First-principles data

rev-vdW-DF2 run on an adlayer of CO on Si-terminated CoSi2(111), 1.12 nm² cell finished: Φ at 8.1 adsorbates per nm² = 5.68 eV, average QTAIM (Bader) charge per adsorbate at 8.1 nm⁻² = -0.40 e, Φ at 9.9 adsorbates per nm² = 5.83 eV, average QTAIM (Bader) charge per adsorbate at 9.9 nm⁻² = -0.47 e, Φ at 11.7 adsorbates per nm² = 5.75 eV, average QTAIM (Bader) charge per adsorbate at 11.7 nm⁻² = -0.50 e
rev-vdW-DF2 run on N(CH3)3-covered Al-terminated Ni2Al3(10-11), in-plane cell area 1.21 nm² finished: Φ at 0.8 adsorbates per nm² = 2.99 eV, average QTAIM (Bader) charge per adsorbate at 0.8 nm⁻² = -0.15 e, Φ at 1.7 adsorbates per nm² = 2.41 eV, average QTAIM (Bader) charge per adsorbate at 1.7 nm⁻² = -0.18 e, Φ at 2.5 adsorbates per nm² = 2.00 eV, average QTAIM (Bader) charge per adsorbate at 2.5 nm⁻² = -0.19 e
r²SCAN+rVV10 run on pseudomorphic Ti on Nb(110), 2 monolayers finished: Φ = 4.11 eV, min. distance, first deposited layer to substrate niobium atoms = 2.87 angstrom, layer-resolved Hirshfeld spin moment per atom of the top layer, absolute value = 1.35 Bohr magnetons, first moment of the top layer's d-projected DOS relative to E_F = 1.33 eV
rev-vdW-DF2 run on CHC-covered Al-terminated Al3Ta(110), in-plane cell area 1.4 nm² (remark: the surface itself rearranges; at best metastable in rev-vdW-DF2; may be far too high, as forms that rebuild the surface were set aside) finished: Φ at 8.6 adsorbates per nm² = 3.38 eV, average QTAIM (Bader) charge per adsorbate at 8.6 nm⁻² = -2.01 e
rev-vdW-DF2 run on one Pd atom on free-standing monolayer 1H-NbS2 with one S vacancy in the upper face, where it lands from above, in a periodic sheet of 47 atoms finished: work function of the atom-bearing side = 6.06 eV
rev-vdW-DF2//r²SCAN+rVV10 run on initially bare Cu(100), after adsorbing 15.8 N per nm², 1.01 nm² cell (remark: a rebuilt layer, which a real surface needn't reach; r2SCAN+rVV10 missed its lab check on level shifts) finished: work function Φ = 5.00 eV, work function change relative to the unmodified surface = 0.25 eV
PBEsol on rescaled r²SCAN geometries run on ruthenium aluminide (RuAl) (Pm-3m, #221), free-standing 2.95 nm thick (110) film, slab of 14 atomic layers, ordered H adlayer (7.9 atoms/nm²) on the top surface (remark: this method missed its lab check on elements' work functions) finished: WF (avg. of top and bottom faces) = 4.91 eV
PBEsol on rescaled r²SCAN geometries run on trimolybdenum silicide (Mo3Si) (Pm-3n, #223), free-standing 0.43 nm thick (100) film, 3 atomic layers thick, with two Mo/Si-terminated surfaces (remark: this method missed its lab check on elements' work functions) finished: work function Φ = 4.75 eV